Computed values

compound; space group; system; method; result
BaMgGe; -; (100) film, about 12 Å thick, with In for the outermost Mg; PBEsol; "mean distance to the nearest neighbour 2.998 Å; height between the outermost atoms 9.626 Å; distance from a replaced site to the nearest atom of the rest of the film 2.783 Å"
Pt2Si3; P63/mmc, No. 194; (0001) surface, 18.0 Å film; PBEsol; "mean distance to the nearest neighbour 2.436 Å; distance between the film's outermost nuclei 15.95 Å; shortest distance between two atoms 2.345 Å"
TiTaAlC; P63mc, No. 186; (11-20) surface, 6.1 Å film; PBE; "mean distance to the nearest neighbour 2.232 Å; distance between the film's outermost nuclei 4.624 Å; shortest distance between two atoms 2.017 Å"
WMoSi4; P4/mmm; (110) surface, 9.0 Å film; r2SCAN; "mean distance to the nearest neighbour 2.531 Å; distance between the film's outermost nuclei 6.884 Å; shortest distance between two atoms 2.507 Å"
ordered Mg0.5Cd0.5Se; P3m1, No. 156; (11-20) surface, 8.6 Å film; PBE; "mean distance to the nearest neighbour 2.568 Å; distance between the film's outermost nuclei 6.975 Å; shortest distance between two atoms 2.521 Å"
Y2O3; R-3c, No. 167; (0001) surface, 7.5 Å film; PBEsol; "mean distance to the nearest neighbour 2.145 Å; distance between the film's outermost nuclei 5.743 Å; shortest distance between two atoms 2.060 Å"
corundum-type In2O3; -; (0001) surface, 12.1 Å film; PBEsol; "mean distance to the nearest neighbour 2.088 Å; distance between the film's outermost nuclei 9.915 Å; shortest distance between two atoms 1.990 Å"
TaNbCTe; Imm2, No. 44; (100) surface, 8.0 Å film; PBE; "mean distance to the nearest neighbour 2.313 Å; distance between the film's outermost nuclei 7.680 Å; shortest distance between two atoms 1.982 Å"
SrNi2Ge2; I4/mmm, No. 139; (101) surface, 3.8 Å film; PBEsol; "mean distance to the nearest neighbour 2.387 Å; distance between the film's outermost nuclei 3.131 Å; shortest distance between two atoms 2.256 Å"
Pt3Al; Pm-3m; (111) surface, 4.5 Å film; PBEsol; "mean distance to the nearest neighbour 2.633 Å; distance between the film's outermost nuclei 2.212 Å; shortest distance between two atoms 2.633 Å"
RuCo5; C2/m; (100) surface, 18.3 Å film; PBEsol; "mean distance to the nearest neighbour 2.436 Å; distance between the film's outermost nuclei 16.25 Å; shortest distance between two atoms 2.406 Å"
Ge2N2O; -; (110) thin film, about 9 Å thick, with P for the outermost N; PBE; "mean distance to the nearest neighbour 1.861 Å; height between the outermost atoms 8.740 Å; distance from a replaced site to the nearest atom of the rest of the film 2.229 Å"